First-principles data

## In2TeS4 (space group C2/m, no. 12), ε_biax = -2.25% in the (001) plane, all other strains zero
HSE06+D3 results
calculated smallest valence-to-conduction band gap at the same k-point: 2.115 eV